Calculated properties

compound; case; functional; remark; result
gas-phase reaction BiMe2(OH) → BiMe2 + OH; -; PBE0-D3(BJ); not checked against measurements; "BDE_298 296.1 kJ mol⁻¹; entropy change of the reaction at 298 K and 1 bar 142 J/(mol K)"
gas-phase reaction OsCp2 → OsCp + Cp; -; CCSD(T)//PBE0-D3(BJ); not checked against measurements; BDE_298 644.7 kJ mol⁻¹
gas-phase reaction Ru(EtCp)Et(CO)2 → Ru(EtCp)Et(CO) + CO; -; ωB97M-V//PBE0-D3(BJ); this method missed its lab check; "BDE_298 132.1 kJ mol⁻¹; reaction Gibbs free energy at 298 K and 1 bar 88 kJ mol⁻¹; reaction Gibbs free energy at 500 K and 1 bar 56 kJ mol⁻¹; reaction Gibbs free energy at 700 K and 1 bar 24 kJ mol⁻¹"
gas-phase reaction PtI3 → PtI2 + I; -; r2SCAN-D4//PBE0-D3(BJ); "not checked against measurements; spin-orbit coupling is treated only roughly"; BDE_298 135.9 kJ mol⁻¹
gas-phase reaction SiI3 → SiI2 + I; -; ωB97M(2)//PBE0-D3(BJ); -; BDE_298 144.0 kJ mol⁻¹
gas-phase reaction PH2(NH2) → PH2 + NH2; -; ωB97M(2)//PBE0-D3(BJ); not checked against measurements; BDE_298 324.4 kJ mol⁻¹
gas-phase reaction Cu(nacnac)(PEt3) → Cu(nacnac) + PEt3; nacnac: N,N'-dimethyl-2,4-pentanediiminato; ωB97M(2)//PBE0-D3(BJ); this method missed its lab check; BDE_298 162.3 kJ mol⁻¹
gas-phase reaction HfCl3(OMe) → HfCl2(OMe) + Cl; -; ωB97M-V//PBE0-D3(BJ); not checked against measurements; "BDE_298 511.3 kJ mol⁻¹; reaction Gibbs free energy at 298 K and 1 bar 465 kJ mol⁻¹; reaction Gibbs free energy at 500 K and 1 bar 433 kJ mol⁻¹; reaction Gibbs free energy at 700 K and 1 bar 401 kJ mol⁻¹"
gas-phase reaction SiCl3(OMe) → SiCl2(OMe) + Cl; -; CCSD(T)//PBE0-D3(BJ); -; BDE_298 466.9 kJ mol⁻¹
the gas-phase reaction GeH2(NH3) → GeH2 + NH3; -; r2SCAN-D4//PBE0-D3(BJ); not checked against measurements; BDE_298 104.3 kJ mol⁻¹
gas-phase reaction SeHMe → SeH + Me; -; ωB97M(2)//PBE0-D3(BJ); -; BDE_298 269.6 kJ mol⁻¹
gas-phase reaction InF(OH)2 → In(OH)2 + F; -; ωB97M-V//PBE0-D3(BJ); not checked against measurements; "BDE_298 448.4 kJ mol⁻¹; reaction Gibbs free energy at 298 K and 1 bar 409 kJ mol⁻¹; reaction Gibbs free energy at 500 K and 1 bar 381 kJ mol⁻¹; reaction Gibbs free energy at 700 K and 1 bar 353 kJ mol⁻¹"
gas-phase reaction Cu(hfac)2(NMe3) → Cu(hfac)2 + NMe3; hfac: hexafluoroacetylacetonato; ωB97M-V//PBE0-D3(BJ); this method missed its lab check; "BDE_298 82.5 kJ mol⁻¹; reaction Gibbs free energy at 298 K and 1 bar 34 kJ mol⁻¹; reaction Gibbs free energy at 500 K and 1 bar 0.0 kJ mol⁻¹; reaction Gibbs free energy at 700 K and 1 bar -33 kJ mol⁻¹"
gas-phase reaction Ge(dmae)2 → Ge(dmae) + dmae; dmae: 2-dimethylaminoethoxo; r2SCAN-D4//PBE0-D3(BJ); not checked against measurements; BDE_298 358.7 kJ mol⁻¹
the gas-phase reaction InHF2 → InF2 + H; -; CCSD(T)//PBE0-D3(BJ); not checked against measurements; BDE_298 291.2 kJ mol⁻¹
the gas-phase reaction NbEt5 → NbEt4 + Et; -; ωB97M-V//PBE0-D3(BJ); not checked against measurements; "BDE_298 179.9 kJ mol⁻¹; reaction Gibbs free energy at 298 K and 1 bar 107 kJ mol⁻¹; reaction Gibbs free energy at 500 K and 1 bar 61 kJ mol⁻¹; reaction Gibbs free energy at 700 K and 1 bar 17 kJ mol⁻¹"